formula & case & method & remark & result \\
\hline
isolated neutral Ti–Tl atom pair & lowest-energy state found, with respect to the isolated atoms & scalar-relativistic r2SCAN & not checked against measurements; r2SCAN's free Ti atom has a configuration that isn't the lowest in CCSD(T); lacks spin-orbit coupling, which matters here & two-body interaction energy at 1.6 Å separation 16.81 eV; two-body interaction energy at 1.8 Å separation 7.279 eV; two-body interaction energy at 2 Å separation 2.434 eV; two-body interaction energy at 2.2 Å separation 0.107 eV; two-body interaction energy at 2.4 Å separation -0.899 eV \\
isolated neutral Pd–Xe atom pair & lowest-energy state found, with respect to the isolated atoms & scalar-relativistic MP2 & not checked against measurements & two-body interaction energy at 1.6 Å separation 18.42 eV; two-body interaction energy at 1.8 Å separation 6.680 eV; two-body interaction energy at 2 Å separation 1.778 eV; two-body interaction energy at 2.2 Å separation -0.061 eV; two-body interaction energy at 2.4 Å separation -0.586 eV \\
isolated neutral Ti–Bi atom pair & lowest-energy state found, with respect to the isolated atoms & scalar-relativistic Hartree-Fock & not checked against measurements & two-body interaction energy at 0.7 Å separation 791.9 eV; two-body interaction energy at 0.8 Å separation 483.9 eV; two-body interaction energy at 0.9 Å separation 310.6 eV; two-body interaction energy at 1 Å separation 207.1 eV \\
isolated neutral Sr–Zr atom pair & lowest-energy state found, with respect to the isolated atoms & scalar-relativistic PBE0 & not checked against measurements & two-body interaction energy at 0.3 Å separation 9480.7 eV; two-body interaction energy at 0.35 Å separation 6324.3 eV; two-body interaction energy at 0.4 Å separation 4440.5 eV; two-body interaction energy at 0.45 Å separation 3241.5 eV; two-body interaction energy at 0.5 Å separation 2319.2 eV; two-body interaction energy at 0.6 Å separation 1262.4 eV \\
isolated neutral C–Cl atom pair & lowest-energy state found, with respect to the isolated atoms & scalar-relativistic Hartree-Fock & not checked against measurements & two-body interaction energy at 0.35 Å separation 738.6 eV; two-body interaction energy at 0.4 Å separation 527.4 eV; two-body interaction energy at 0.45 Å separation 388.8 eV; two-body interaction energy at 0.5 Å separation 295.6 eV; two-body interaction energy at 0.6 Å separation 183.3 eV; two-body interaction energy at 0.7 Å separation 116.9 eV \\
isolated neutral Rb–Rh atom pair & lowest-energy state found, with respect to the isolated atoms & scalar-relativistic CCSD(T) & not checked against measurements & two-body interaction energy at 1.6 Å separation 9.871 eV; two-body interaction energy at 1.8 Å separation 2.611 eV; two-body interaction energy at 2 Å separation 0.057 eV \\
isolated neutral Tc–Te atom pair & lowest-energy state found, with respect to the isolated atoms & scalar-relativistic MP2 & not checked against measurements & two-body interaction energy at 1.5 Å separation 30.18 eV; two-body interaction energy at 1.6 Å separation 18.23 eV; two-body interaction energy at 1.8 Å separation 5.548 eV; two-body interaction energy at 2 Å separation -0.183 eV; two-body interaction energy at 2.2 Å separation -2.328 eV \\
isolated neutral He–Co atom pair & lowest-energy state found, with respect to the isolated atoms & scalar-relativistic LDA & not checked against measurements & two-body interaction energy at 0.05 Å separation 10720.4 eV; two-body interaction energy at 0.07 Å separation 6757.9 eV; two-body interaction energy at 0.1 Å separation 3982.4 eV; two-body interaction energy at 0.125 Å separation 2799.1 eV; two-body interaction energy at 0.15 Å separation 2064.9 eV; two-body interaction energy at 0.2 Å separation 1216.0 eV \\
isolated neutral Ar–Ge atom pair & lowest-energy state found, with respect to the isolated atoms & scalar-relativistic ωB97M-V & not checked against measurements & two-body interaction energy at 0.5 Å separation 1123.1 eV; two-body interaction energy at 0.6 Å separation 608.8 eV; two-body interaction energy at 0.7 Å separation 356.9 eV; two-body interaction energy at 0.8 Å separation 225.3 eV; two-body interaction energy at 0.9 Å separation 149.1 eV; two-body interaction energy at 1 Å separation 100.7 eV \\
isolated neutral Co–Rh atom pair & lowest-energy state found, with respect to the isolated atoms & scalar-relativistic MP2 & not checked against measurements; less sure, as one determinant describes the pair poorly & two-body interaction energy at 1.8 Å separation -1.285 eV; two-body interaction energy at 2 Å separation -1.586 eV \\
an isolated pair of neutral N and Sr atoms & lowest electronic state found, relative to the separate atoms & scalar-relativistic CCSD(T) & not checked against measurements & two-body interaction energy at 0.15 Å separation 8888.6 eV; two-body interaction energy at 0.2 Å separation 5171.5 eV; two-body interaction energy at 0.25 Å separation 3353.4 eV; two-body interaction energy at 0.3 Å separation 2235.5 eV; two-body interaction energy at 0.35 Å separation 1529.5 eV; two-body interaction energy at 0.4 Å separation 1077.8 eV \\
isolated neutral Rb–Zr atom pair & lowest-energy state found, with respect to the isolated atoms & scalar-relativistic Hartree-Fock & not checked against measurements & two-body interaction energy at 0.3 Å separation 9315.1 eV; two-body interaction energy at 0.35 Å separation 6211.8 eV; two-body interaction energy at 0.4 Å separation 4347.1 eV; two-body interaction energy at 0.45 Å separation 3184.0 eV; two-body interaction energy at 0.5 Å separation 2293.1 eV; two-body interaction energy at 0.6 Å separation 1241.2 eV \\
isolated neutral F–Rh atom pair & lowest-energy state found, with respect to the isolated atoms & scalar-relativistic LDA & not checked against measurements & two-body interaction energy at 0.2 Å separation 7640.3 eV; two-body interaction energy at 0.25 Å separation 4731.8 eV; two-body interaction energy at 0.3 Å separation 3075.4 eV; two-body interaction energy at 0.35 Å separation 2096.8 eV; two-body interaction energy at 0.4 Å separation 1490.5 eV; two-body interaction energy at 0.45 Å separation 1089.0 eV \\
isolated neutral Mg–La atom pair & lowest-energy state found, with respect to the isolated atoms & scalar-relativistic Hartree-Fock & not checked against measurements & two-body interaction energy at 0.25 Å separation 7199.6 eV; two-body interaction energy at 0.3 Å separation 4791.3 eV; two-body interaction energy at 0.35 Å separation 3295.4 eV; two-body interaction energy at 0.4 Å separation 2314.8 eV; two-body interaction energy at 0.45 Å separation 1674.7 eV; two-body interaction energy at 0.5 Å separation 1248.1 eV \\
an isolated pair of neutral He and N atoms & lowest electronic state found, relative to the separate atoms & scalar-relativistic ωB97M-V & not checked against measurements & two-body interaction energy at 2 Å separation 0.259 eV; two-body interaction energy at 2.2 Å separation 0.116 eV; two-body interaction energy at 2.4 Å separation 0.051 eV; two-body interaction energy at 2.6 Å separation 0.021 eV \\
isolated neutral Ar–Cu atom pair & lowest-energy state found, with respect to the isolated atoms & scalar-relativistic LDA & not checked against measurements & two-body interaction energy at 0.2 Å separation 9804.8 eV; two-body interaction energy at 0.25 Å separation 6084.2 eV; two-body interaction energy at 0.3 Å separation 3914.5 eV; two-body interaction energy at 0.35 Å separation 2626.5 eV; two-body interaction energy at 0.4 Å separation 1840.8 eV; two-body interaction energy at 0.45 Å separation 1341.4 eV \\